Calculated properties

| compound | case | method | remark | result |
|---|---|---|---|---|
| solid Zn(hfac)2 | ordered model of a disordered molecular solid, C2/c symmetry, primitive-cell Z = 4 | r2SCAN+rVV10//rev-vdW-DF2 | the same calculation in rev-vdW-DF2 missed its lab check on differences between like compounds; melting and decomposition are ignored; a very soft mode may overstate the entropy and pressure | log10(p_vap/Pa) at 25 °C -4.8; log10(p_vap/Pa) at 75 °C -1.5; log10(p_vap/Pa) at 125 °C 1.0; sublimation temperature at 1 Torr vapor pressure 427 K |
| Ga2Cl4H2(s) | molecular solid, space group: C2/c, formula units per primitive cell: 2 | PBE0-D4//rev-vdW-DF2 | the same calculation in rev-vdW-DF2 missed its lab check on differences between like compounds; melting and decomposition are ignored; a very soft mode may overstate the entropy and pressure | log10(p_vap/Pa) at -25 °C -4.2; log10(p_vap/Pa) at 25 °C -0.9; log10(p_vap/Pa) at 75 °C 1.4; sublimation temperature at 1 Torr vapor pressure 367 K |
| solid Cu(C8H14NO)2 (C8H14NO has SMILES CC([O-])=CC(C)=NC(C)C) | molecular solid, space group: C2/c, formula units per primitive cell: 2 | rev-vdW-DF2 | this method missed its lab check on differences between like compounds; melting and decomposition are ignored; this method overstates metal-organics' vapor pressures, on average over tenfold; this functional's sublimation energies depend on the pseudopotentials | log10(p_vap/Pa) at 25 °C -4.3; log10(p_vap/Pa) at 100 °C 0.0; log10(p_vap/Pa) at 150 °C 2.0; log10(p_vap/Pa) at 200 °C 3.6; sublimation temperature at 1 Torr vapor pressure 426 K |
| solid Ni(C6H9O2)2 (C6H9O2 has SMILES CC(=O)C(C)=C(C)[O-]) | molecular solid crystallizing in P-1, primitive cell containing 1 formula unit | PBE0-D4//rev-vdW-DF2 | the same calculation in rev-vdW-DF2 missed its lab check on differences between like compounds; melting and decomposition are ignored; this method overstates metal-organics' vapor pressures, on average over tenfold; a free molecule has an imaginary mode | log10(p_vap/Pa) at 25 °C -4.3; log10(p_vap/Pa) at 125 °C 1.1; log10(p_vap/Pa) at 175 °C 2.9; log10(p_vap/Pa) at 225 °C 4.3; sublimation temperature at 1 Torr vapor pressure 424 K |